Simulation summary

Crystal & System & Method & Remark & Arrhenius activation energy for reaction from the adsorbed state (250 °C) [eV] & log10(ν / s⁻¹) of the reaction out of the adsorbed state at 250 °C & log10 of the rate constant from the adsorbed state in s⁻¹ at 250 °C & log10 of the rate constant of the reverse reaction in s⁻¹ at 250 °C & log10 of the site-normalized forward reaction rate in s⁻¹ at 250 °C, treating the reaction as irreversible \\
\hline
bare ruthenium(0001) & reaction HfCl4 → HfCl3* + Cl* at a full inhibitor layer of diethyl disulfide (bound by Et2S2 → 2 C2H5S*; 2.5 per nm²), 1.57 nm² cell, gas at 10 Pa & transition-state theory on r2SCAN+rVV10 & not checked against measurements; the inhibitors move aside, over an unknown barrier; the top may be a constrained point on the way into the layer; with estimated vibrations & 0.99 & 13.1 & 3.6 & 1.1 & -2.6 \\